Calculated properties

According to PET-OMAD-S (machine-learned potential), ordered HgSe$_{0.5}$S$_{0.5}$ in P-4m2, tetragonal has an energy of mixing from HgS and HgSe in the F-43m structure of 4.503 meV/atom.